an O vacancy with added 2 H near the interface of amorphous HfO2 on monolayer WSe2 (2.0 Å into the amorphous HfO2 from interface 1) was studied in TASK (remark: one site in one model; shallow levels aren't counted; the passivant doesn't stay bonded at the defect; a nearby site is lower; a lower state of another sort isn't counted), where its lowest-energy charge state when the Fermi level lies at the monolayer WSe₂ valence-band edge equals 4 e and its lowest-energy charge state when the Fermi level is at the conduction band edge of the WSe₂ monolayer equals 0.00 e.